Computed values

Q: What does MACE-MPA-0+D3(BJ) (machine-learned potential) give for Al substituting for In (site 2 of 3) in In5GaN6 (P2) (1 in 10)?
A: The substitution energy is -2.6 eV.

Q: What does DFT-HSE06 give for a Fe₄RuZr₅(110) slab (P4/mmm) (6.7 Å film)?
A: The net magnetic moment μ is 0.6 μB per atom.

Task: estimate the WC result for a CdInBr₃(001) slab (Pnma) (15.1 Å film).
Answer: calculated smallest valence-to-conduction band gap at the same k-point 2.214 eV

Q: What does DFT-HSE06 give for Zn_{In} in SnIn₂Te (I4̄2d) (1 in 16)?
A: The calculated widest DOS gap near the Fermi level EF is 0.223 eV and the calculated electronic gap between occupied and empty levels is 0.000 eV.

Task: estimate the N12 result for Ca2Cu4ZnSi3 (P-4m2).
Answer: density of states within about 0.4 eV of the Fermi energy 0.397 states/eV per atom

Q: What does DFT-r2SCAN give for Sc_{Pd} (site 2 of 2) in D022 InPd₃ (1 in 24)?
A: The substitution energy is -1.4 eV.

Q: What does DFT-PBEsol give for Sn6SiO8 (F-43m)?
A: The bulk elastic modulus is 42 GPa.

Task: estimate the MACE-MPA-0 (machine-learned potential) result for Hg₄CdSe₂Te₃ (I4̄m2) (remark: without LO-TO splitting).
Answer: ω_max(Γ) 156 1/cm

Q: What does DFT-HSE06 give for Cu2ZnGeTe4 (I-4)?
A: The calculated electronic gap between occupied and empty levels is 0.694 eV.

Task: estimate the DFT-r2SCAN result for an Y₃AsS₂(100) slab (Immm) (5.9 Å film).
Answer: specific surface energy 1.3 J/m^2

Q: What does DFT-PBEsol give for Si substituting for O in rutile VO2 (P42/mnm) (12.5% Si) (remark: doubtful: the cells may differ in a second way, such as a distortion that only some of them made, so their differences needn't come from the stated change)?
A: The density of states within about 0.4 eV of the Fermi energy is 0.569 states/eV per atom, the spin polarisation of the electronic states near the Fermi level is 58.19 %, the total spin moment per cell is 7.95 Bohr magnetons and the max. atomic spin moment ms is 1.716 Bohr magnetons.

Q: What does DFT-PBEsol give for Ni₅Mn₂Fe₅ (C2/m) (remark: doubtful)?
A: The formation enthalpy is 0.0 eV per atom.